r2SCAN meta-GGA gives Y4UAs5 (I4/m) a partial DOS of Y 4d states at EF per eV and Y atom of 0.24, a partial DOS of U 6d states at EF per eV and U atom of 0.22, a partial DOS of U 5f states at EF per eV and U atom of 1.23, a partial DOS of As 4s states at EF per eV and As atom of 0.001 and a partial DOS of As 4p states at EF per eV and As atom of 0.072.
r2SCAN+rVV10 shifted to the HSE06 gap predicts that C8H10Cu2F4N4O2 (P2_1/c) has a lowest photon energy with direct absorption coefficient α_dir ≥ 1 μm⁻¹ of 3.47 eV, a calculated absorption onset energy minus bandgap of 0.01 eV, a lowest photon energy with direct absorption coefficient α_dir ≥ 10 μm⁻¹ of 5.57 eV, an absorption coefficient at 589 nm from direct transitions of 0.00 per μm and an ideal solar cell efficiency for a 0.5 μm thick absorber with direct absorption only of 1.4 %.